## Si(001)-(2×1) with SB steps having rebonded edges and H passivation away from the reaction site, reaction SiHCl3(g) → SiHCl2* + Cl* (dissociative adsorption) at two neighbouring rebonded atoms at a step's foot (bare Si and bare Si), periodic surface cell, 4.73 nm²
r2SCAN+rVV10 results
zero-point correction to the activation barrier (from the adsorbed state): -0.03 eV
zero-point correction to the transition-state energy (relative to the separated reactants): -0.03 eV
zero-point correction to the adsorption energy before reaction: 0.01 eV
zero-point correction to the reaction energy (from the separated reactants to the product): 0.02 eV

## Cl/Si(001)-(2×1) with one subsurface Ge atom under the active site, reaction SiH4(g) + Cl* → H* + SiH3Cl(g) (exchange with a surface group; the two bonds swap partners) at a surface Si atom, periodic surface cell, 2.36 nm²
r2SCAN+rVV10 results
zero-point correction to the activation barrier (from the adsorbed state): 0.01 eV
zero-point correction to the transition-state energy (relative to the separated reactants): 0.04 eV
zero-point correction to the adsorption energy before reaction: 0.03 eV
zero-point correction to the reaction energy (from the separated reactants to the separated products): 0.03 eV

## Si(001)-(2×1):H with one Sn atom in the nearest like top-layer position not directly bonded to the reaction site, which is itself not part of the H coverage, reaction SiHCl3(g) → SiHCl2* + Cl* (dissociative adsorption) at the two atoms of one dimer (bare Si and bare Si), periodic surface cell, 2.36 nm²
r2SCAN+rVV10 results
zero-point correction to the activation barrier (from the adsorbed state): -0.01 eV
zero-point correction to the transition-state energy (relative to the separated reactants): 0.00 eV
zero-point correction to the adsorption energy before reaction: 0.01 eV
zero-point correction to the reaction energy (from the separated reactants to the product): 0.02 eV

## α-cristobalite SiO2(101) slab with 4.9 single Si–OH groups per square nanometer of surface, reaction O-H* + InCl3 → O-InCl2* + HCl (first ligand exchange), slab area 1.63 nm² per cell
r2SCAN+rVV10 results
zero-point correction to the activation barrier (from the adsorbed state): -0.10 eV
zero-point correction to the transition-state energy (relative to the separated reactants): -0.08 eV
zero-point correction to the adsorption energy before reaction: 0.02 eV
zero-point correction to the reaction energy (from the separated reactants to the separated products): -0.11 eV